Calculated properties

When CuAsSe2 (space group Pnma) is calculated with MPB, on r2SCAN+rVV10 with the gap of HSE06, the least pitch of two waveguides at 1550 nm is 706 nm.
We ran phonons alone in r2SCAN, at 300 K on Tb₂MgNi₆Al₈Si (space group Cmmm, #65) and found that its mean free path of electrons at 300 K in r2SCAN is 13.9 nm.
We ran r²SCAN on CsSi₈H (space group P2₁/m, #11) and found that its bulk modulus is 51 GPa.
When LuCuZn₂Te₄ (space group R3m, #160) is calculated with HSE06 with spin-orbit coupling where it matters, over all directions, the mean electron mass is 0.29 electron masses.